Simulation summary

According to B2GP-PLYP-D3(BJ)//ωB97X-D3(BJ), electron-impact ion-pair formation from gas-phase BClI giving BCl⁺ and I⁻ (remark: not checked against measurements) has a thermochemical threshold energy at 0 K of 8.79 eV.
According to r2SCAN meta-GGA, interstitial Cr in 3C-SiC [F-43m] has a distance from the Cr atom to its nearest neighbour, C (charge +2) of 1.93 Å and a distance from the Cr atom to its nearest neighbour, C (charge +1) of 1.98 Å.
According to r2SCAN meta-GGA, YNi4P2 [P42/mnm] (r2SCAN structure) has a product ρλ of resistivity and mean free path (constant mean free path, along a) of 18.9 ×10⁻¹⁶ Ω m², a product ρλ of resistivity and mean free path (constant mean free path, along c) of 12.9 ×10⁻¹⁶ Ω m² and a product ρλ of resistivity and mean free path (constant mean free path, from the conductivity's mean over directions) of 16.4 ×10⁻¹⁶ Ω m².
At the LAK on r2SCAN geometries level, an In atom (bonded to 5 O at 2.06 to 2.21 Å) in non-crystalline In–Ga–Zn oxide with [In]:[Ga]:[Zn] = 2:2:1 (defect-free, quenched sample 6) (remark: such values missed their lab check, which had only other elements; a learned potential made the glass; the sign means little, as η is near 1) shows a quadrupole coupling C_Q of ¹¹⁵In of -205 MHz.
At the r2SCAN+rVV10 level, one K atom on free-standing monolayer 1H-MoS2 with a vacancy of one Mo and three of its S neighbours (cut from the upper face) (at the transition state for passing through) shows a deformation energy of the sheet of 2.45 eV.
According to rev-vdW-DF2//r2SCAN+rVV10, the reaction In(CH3)3(g) + NH2* → NH(In(CH3)2)* + CH4(g) (exchange with a surface group; the two bonds swap partners) at a surface Al atom on otherwise clean AlN(10-10) (a neighbouring N bears H, 1.23 nm² cell) (remark: not checked against measurements; the reference surface relaxed to a lower form; the surface rearranged as it relaxed) has an adsorption energy before reaction (negative if bound) of -2.10 eV.
According to harmonic transition-state theory on RPBE//rev-vdW-DF2, the elementary step *Al(CH3)3 + *MoOCl3 → *Al(CH3)3Cl + *MoOCl2 on the Mo(110) surface (remark: a pose with a barely broken bond is lower; only an estimate, as no saddle converged) has a log10 of the backward rate constant in s⁻¹ (300 °C, per site at unit coverages) of 2.0.
According to PBE0-D3(BJ)//ωB97X-D3(BJ), the gas-phase electron-impact dissociative ionization ZrOF + e⁻ → F⁺ + ZrO + 2e⁻ (remark: not checked against measurements; a ground state's spin is unsure) has a thermochemical threshold energy at 0 K of 23.70 eV.